Simulation summary

r²SCAN predicts that H-containing S_C complex near the SiO2/4H-SiC(11-20) interface (site 2.2 Å into 4H-SiC from slab interface 1) (remark: one site in one model; not checked against measurements) has a binding energy (positive if bound) relative to interstitial H 6.8 Å into the 4H-SiC (Fermi level at the VBM of 4H-SiC) of 1.45 eV, a binding energy (positive if bound) relative to interstitial H 6.8 Å into the 4H-SiC (Fermi level at mid-gap of 4H-SiC) of 2.54 eV and a binding energy (positive if bound) relative to interstitial H 6.8 Å into the 4H-SiC (Fermi level at the CBM of 4H-SiC) of 0.46 eV.